First-principles data

With DFT-PBE, we obtain for a free-standing 2D crystal of GeI2 an electron affinity of 3.86 eV.

Calculations on a sheet of CoCl2 (+2% uniaxial strain in its plane, at right angles to a shortest lattice vector, other dimensions held) with PBE+U yield an electron affinity of 4.83 eV.

Calculations on a sheet of Hf3TiS8 with DFT-PBEsol yield an electron affinity of 5.58 eV.

Calculations on a free-standing 2D crystal of CoBrCl (+0.5% biaxial strain in its plane) with PW91 yield an electron affinity of 5.99 eV.

Calculations on a free-standing 2D crystal of SnGeSe2 (+3% biaxial strain in its plane) with DFT-HSE06 yield an electron affinity of 3.75 eV.

With DFT-PBE, we obtain for a free-standing 2D crystal of GaTe (+3% uniaxial strain in its plane, at right angles to a shortest lattice vector) an electron affinity of 4.00 eV.

Calculations on a free-standing 2D crystal of CrOCl with RPBE+U yield an electron affinity of 5.19 eV.

With DFT-PBE, we obtain for a free-standing 2D crystal of ZrSe2 an electron affinity of 5.12 eV.

With DFT-HSE06, we obtain for a free-standing 2D crystal of Sc2SnTe4 an electron affinity of 4.41 eV.

Calculations on a free-standing 2D crystal of MoWSe4 (+2% biaxial strain in its plane) with DFT-HSE06 yield an electron affinity of 3.99 eV.

With rev-vdW-DF2, we obtain for a free-standing 2D crystal of MoSe2 an electron affinity of 3.98 eV.

With HSE06@PBE, we obtain for a free-standing 2D crystal of BiSbTe3 (remark: doubtful) an electron affinity of 4.03 eV.

Calculations on a free-standing 2D crystal of PtSe2 (+2.4% uniaxial strain in its plane, at right angles to a shortest lattice vector) with DFT-PBEsol yield an electron affinity of 4.41 eV.

Calculations on a free-standing 2D crystal of PtSnS4 with DFT-PBEsol yield an electron affinity of 4.94 eV.

Calculations on a free-standing 2D crystal of BiSbSe3 with DFT-PBE yield an electron affinity of 5.08 eV.

With DFT-PBEsol, we obtain for a sheet of GeSSe (remark: doubtful) an electron affinity of 5.55 eV.

With DFT (LDA), we obtain for a free-standing 2D crystal of Sn2ZrHfS8 (on the lattice of HfZrSn2Se8) an electron affinity of 6.55 eV.

Calculations on a free-standing 2D crystal of InS with LAK yield an electron affinity of 4.35 eV.

With DFT-PBE, we obtain for a free-standing 2D crystal of MgCl2 an electron affinity of 2.28 eV.

With DFT (LDA), we obtain for a free-standing 2D crystal of Sb4S3Se3 (+1% biaxial strain in its plane) (remark: doubtful) an electron affinity of 4.74 eV.

With DFT-PBEsol, we obtain for a free-standing 2D crystal of VSe2 (on the lattice of NbSe2) an electron affinity of 5.47 eV.

Calculations on a free-standing 2D crystal of Ga2AlLi3S6 with r²SCAN+rVV10 yield an electron affinity of 4.09 eV.

Calculations on a free-standing 2D crystal of Bi2Sb4Se6Te3 (+1.2% biaxial strain in its plane) with DFT-PBE yield an electron affinity of 4.96 eV.

With DFT-PBE, we obtain for a sheet of SnCdSSe (on the lattice of SnGeSSe) an electron affinity of 3.92 eV.

With DFT-PBE, we obtain for a sheet of MnI2 an electron affinity of 4.30 eV.

With DFT-r2SCAN, we obtain for a free-standing 2D crystal of GeSb2Te4 (remark: doubtful) an electron affinity of 4.17 eV.

Calculations on a free-standing 2D crystal of ScBiSTe2 (+3% biaxial strain in its plane) with DFT-r2SCAN (remark: doubtful) yield an electron affinity of 5.35 eV.

With RPBE, we obtain for a free-standing 2D crystal of Bi3Tl2Pt4Br3 (on the lattice of Pt4Tl2Bi3I3) (remark: doubtful) an electron affinity of 3.57 eV.

Calculations on a free-standing 2D crystal of BiAsS3 (on the lattice of BiSbS3) with DFT-PBE yield an electron affinity of 5.30 eV.

Calculations on a free-standing 2D crystal of SnSSe with DFT-r2SCAN (remark: doubtful) yield an electron affinity of 5.36 eV.

With HSE06@PBE, we obtain for a free-standing 2D crystal of HfSSe an electron affinity of 4.74 eV.

Calculations on a sheet of InSbSeTe2 with DFT-r2SCAN (remark: doubtful) yield an electron affinity of 4.36 eV.